Calculated properties

Within scalar-relativistic MP2, a free pair of neutral sodium and aluminum atoms (lowest-lying state found, measured from the free-atom dissociation limit) (remark: not checked against measurements) is found to have an interaction potential at an internuclear distance of 2.4 Å of 0.018 eV and an interaction potential at an internuclear distance of 2.6 Å of -0.294 eV.
the electron-induced heterolytic cleavage HfClBr → HfCl⁺ + Br⁻ in the gas phase was studied in r²SCAN-D4//ωB97X-D3(BJ) (remark: not checked against measurements), where its Eth (thermochemical, 0 K) equals 8.24 eV.
Within rev-vdW-DF2, the surface reaction CH2OH_ads → HCHO_ads + H_ads on single-crystal Ru(10-11) is found to have a dTS(O-H), breaking bond of 1.36 Å, a magnitude of the TS imaginary frequency with the slab atoms held fixed of 1338 1/cm, a q_Bader(ads) at the TS of -0.43 e and a zero-point energy correction to the forward activation energy of -0.22 eV.
the breaking of the silicon–germanium bond of Si(GeH3)(OH)2-GeH3, a cluster mimicking SiGe, by the F⁻ anion with the NH4⁺ cation in water (associative route in 1 M pre-associated etchant with 3 extra explicit solvent waters) was studied in ωB97M-V/C-PCM//B3LYP-D4 (remark: this method missed its lab check; ωB97M-V's barriers for Ge and SiGe are far above those from measured etch rates), where its ΔG‡(25 °C, largest rise from reactants or any earlier minimum) equals 30.9 kJ mol⁻¹ and its log10 of the per-bond transition state theory rate in s⁻¹ at 25 °C with 1 M preformed etchant complex equals 7.4.
a-In-Ga-Zn-O with an In:Ga:Zn atomic ratio of 5:1:6 was studied in r2SCAN (remark: a learned potential made the glass), where its percentage of Ga atoms with coordination number 4 equals 86 % and its percentage of Ga atoms with coordination number 5 equals 14 %.
the gas-phase ion-pair formation e⁻ + GeOI → GeO⁺ + I⁻ + e⁻ was studied in B2GP-PLYP-D3(BJ)//ωB97X-D3(BJ) (remark: not checked against measurements), where its Eth (thermochemical, 0 K) equals 8.27 eV.
Within LAK on r²SCAN geometries, an O atom (bonded to 1 In, 1 Ga and 1 Zn at 1.81 to 2.16 Å) in a-InGaZnO4 at a low density of 5.53 g/cm³ (defect-free quenched configuration #7) (remark: such values missed their lab check; a learned potential made the glass) is found to have an electric quadrupole coupling constant C_Q of the O-17 nucleus of 5.11 MHz.
Within transition-state theory on r²SCAN+rVV10, RuO4 adsorbed on a full inhibitor layer of methanesulfonic acid (bound by MeSO3H + NH2* → CH3SO3* + NH3; 3.4 per nm²), less one molecule per cell, on amorphous Si3N4 with surface densities of 4.3 NH2 and 4.3 NH per nm² (1.16 nm² periodic slab model) (remark: not checked against measurements; one patch of a glass that a learned potential made; the slab has a lower form; with estimated vibrations) is found to have a kB T² d ln k_des/dT for molecular desorption at 250 °C of 0.60 eV, a log10 of the pre-exponential factor for molecular desorption in s⁻¹ at 250 °C of 15.4, a lg(k_des/s⁻¹), molecular desorption, T = 150 °C of 8.2, a lg(k_des/s⁻¹), molecular desorption, T = 250 °C of 9.6 and a lg(k_des/s⁻¹), molecular desorption, T = 350 °C of 10.5.
Within r²SCAN+rVV10, polar orthorhombic (Pca21) ZrO2 with Ce on 12.5% of the cation sites (stress-free, one quasi-random Zr28Ce4O64 cell) is found to have a mass per unit volume of 6.159 g/cm³ and an effective phonon frequency of the polar modes of 287 1/cm.
substitutional N at the Nb site 0.7 Å below the Si-terminated NbSi2(10-12) surface (N shifts off the site during geometry optimization) was studied in rev-vdW-DF2 (remark: this method missed its lab check on pure metals; metastable, as a structure with a displaced host atom lies lower), where its energy change on replacing one niobium atom with nitrogen drawn from gaseous NH3 less 3/2 H2, the removed atom going to solid niobium equals 3.08 eV and its segregation energy relative to the equivalent site 4.1 Å below the surface (negative if this site is favored) equals -1.88 eV.
The reaction HBr(g) → HBr(surface, split or whole) on HBr-adsorbed α-quartz SiO2(0001) (2.8 molecules/nm², initially bare with Si–O–Si termination) (in-plane supercell area: 1.44 nm2) was studied in r²SCAN+rVV10 (remark: not checked against measurements; a rebuilt layer, which a real surface needn't reach), where its mean energy of reaction for building up this coverage from zero equals -0.61 eV and its mean energy change of the reaction on going from 1.4 nm⁻² to this coverage equals -0.46 eV.
the reaction SiHN(CH3)2* → N(CH3)2* + SiH* on Mo(321) was studied in optB88-vdW//rev-vdW-DF2 (remark: not checked against measurements), where its reaction energy with each species adsorbed separately equals -0.77 eV.